TbNiGe (space group Pnma), (1 0 1)-oriented surface
functional: RPBE
adsorption energy of H by RPBE: -0.67 eV
adsorption energy of CO by RPBE: -1.674 eV
adsorption energy of H less that of CO by RPBE: 1.00 eV

Pt₃Te₈ (space group R-3), (10-10)-oriented surface
functional: RPBE
adsorption energy of H by RPBE: 0.04 eV
adsorption energy of O by RPBE: 1.59 eV
adsorption energy of H less that of O by RPBE: -1.55 eV

TaW₄ (space group I4/m)
functional: RPBE
adsorption energy of H by RPBE: -0.74 eV
adsorption energy of H less that of OH by RPBE: 0.30 eV

InGaSnTe (space group Cc), (0 1 0)-oriented surface
functional: RPBE
remark: relaxed again to a volume 11% larger than its try's
adsorption energy of H by RPBE: 0.45 eV

Co₃Ru (space group P-6m2), (0001)-oriented surface
functional: RPBE
adsorption energy of H by RPBE: -0.43 eV
adsorption energy of CO by RPBE: -1.594 eV
adsorption energy of H less that of CO by RPBE: 1.17 eV

BaPd₂Zn₃ (space group P6/mmm), (11-21)-oriented surface
functional: RPBE
adsorption energy of H by RPBE: -0.05 eV

Al2Ti7O15 (space group C2/m), (001) surface
functional: RPBE
adsorption energy of H by RPBE: -0.447 eV

HfTa₃B₄ (space group Pmm2), (0 0 1)-oriented surface, slab: large
functional: RPBE
adsorption energy of H by RPBE: -0.904 eV